Calculated properties

## MoSi2N4 monolayer supported on Sb(01-12)
r2SCAN+rVV10 with HSE06 band edges results
remark: this method failed a lab check: a barrier's change between two contacts, against spectra
n-type Schottky barrier height: 0.485 eV
p-type Schottky barrier height: 1.89 eV

## Gd on CdSe(000-1)
r2SCAN with HSE06 band edges results
remark: this method failed a lab check: a barrier's change between two contacts on one III–V crystal; this method failed a lab check: a barrier's change between two nitrides or other such compounds on Si or Ge; 4f levels left out
n-type Schottky barrier height: -0.137 eV
p-type Schottky barrier height: 1.55 eV

## monolayer SnSe on PdTe2
r2SCAN+rVV10 with HSE06 band edges results
remark: this method failed a lab check: a barrier's change between two contacts, against spectra
n-type Schottky barrier height: 1.10 eV
p-type Schottky barrier height: 0.446 eV

## Ag2SO4(001) [Fddd] with a Ti2GaN(0001) [P63/mmc] overlayer
r2SCAN+rVV10 with HSE06 band edges results
remark: this method failed a lab check: a barrier's change between two metals on one substrate
n-type Schottky barrier height: 0.0804 eV
p-type Schottky barrier height: 3.08 eV

## Im-3m Na(100) on Fm-3m MgO(100), fit 2
r2SCAN+rVV10 with HSE06 band edges results
remark: this method failed a lab check: a barrier's change between two metals on one substrate
n-type Schottky barrier height: 2.34 eV
p-type Schottky barrier height: 4.36 eV

## Pbcn Mo2C(010) on F-43m BN(110)
r2SCAN+rVV10 with HSE06 band edges results
remark: this method failed a lab check: a barrier's change between two metals on one substrate
n-type Schottky barrier height: 3.26 eV
p-type Schottky barrier height: 2.53 eV

## Ga2O3(100) [C2/m] with a PdCoO2(01-12) [R-3m] overlayer
r2SCAN+rVV10 with HSE06 band edges results
remark: this method failed a lab check: a barrier's change between two metals on one substrate
n-type Schottky barrier height: 0.630 eV
p-type Schottky barrier height: 3.54 eV
measured: PdCoO2 on Ga2O3 (β): Schottky barrier for electrons 1.78 eV (single crystal, (-201) face, after 10^8 switching cycles)

## C(111) [Fd-3m] with a Pt3Te4(0001) [R-3m] overlayer, lattice match 2
r2SCAN+rVV10 with HSE06 band edges results
remark: this method failed a lab check: a barrier's change between two metals on one substrate
n-type Schottky barrier height: 3.99 eV
p-type Schottky barrier height: 1.32 eV

## Ru/CdZnTe2(001) Schottky contact
r2SCAN with HSE06 band edges results
remark: this method failed a lab check: a barrier's change between two contacts on one III–V crystal; this method failed a lab check: a barrier's change between two nitrides or other such compounds on Si or Ge
n-type Schottky barrier height: 0.963 eV
p-type Schottky barrier height: 0.514 eV

## P6/mmm YGa2(10-11) on Amm2 KNbO3(010)
r2SCAN+rVV10 with HSE06 band edges results
remark: this method failed a lab check: a barrier's change between two metals on one substrate
n-type Schottky barrier height: -0.195 eV
p-type Schottky barrier height: 3.49 eV

## β-YF3-type YF3(111)–Y(0001) interface
r2SCAN+rVV10 with HSE06 band edges results
n-type Schottky barrier height: 2.36 eV

## GaN(111)A [F-43m] with a Ti3AlC2(0001) [P63/mmc] overlayer
r2SCAN+rVV10 with HSE06 band edges results
remark: this method failed a lab check: a barrier's change between two metals on one substrate
n-type Schottky barrier height: 1.41 eV
p-type Schottky barrier height: 1.59 eV

## MgSb2O6(100) [P42/mnm] with a LaBi(100) [Fm-3m] overlayer
r2SCAN+rVV10 with HSE06 band edges results
remark: this method failed a lab check: a barrier's change between two metals on one substrate
n-type Schottky barrier height: -0.00242 eV
p-type Schottky barrier height: 3.27 eV

## Fm-3m Au(100) on Fm-3m NaF(100)
r2SCAN+rVV10 with HSE06 band edges results
remark: this method failed a lab check: a barrier's change between two metals on one substrate
n-type Schottky barrier height: 4.96 eV
p-type Schottky barrier height: 3.88 eV

## BeO(10-10) [P63mc] with a TaC(100) [Fm-3m] overlayer, lattice match 2
r2SCAN+rVV10 with HSE06 band edges results
remark: this method failed a lab check: a barrier's change between two metals on one substrate
n-type Schottky barrier height: 4.66 eV
p-type Schottky barrier height: 4.94 eV

## Ru(0001) on Zr-ended CaZrO3(010) (orthorhombic perovskite structure)
r2SCAN+rVV10 with HSE06 band edges results
n-type Schottky barrier height: 2.35 eV

## ZnS(0001)A [P63mc] [4H polytype] with a PtSe2(0001) [P-3m1] overlayer
r2SCAN+rVV10 with HSE06 band edges results
remark: this method failed a lab check: a barrier's change between two metals on one substrate
n-type Schottky barrier height: 1.41 eV
p-type Schottky barrier height: 2.03 eV

## rock salt-type BaO(001)–Nb(110) interface
r2SCAN+rVV10 with HSE06 band edges results
n-type Schottky barrier height: -0.285 eV